Formula & Case & Functional & Transition-state Bader charge of the reacting Br atom [e] \\
\hline
Cu(111) with 1.1 Br per nm² on its terrace & etch step *CuBr + *Br → CuBr2(g) (the Cu is an adatom, and takes Br from the terrace), 0.88 nm² cell & r2SCAN+rVV10 & -0.46 \\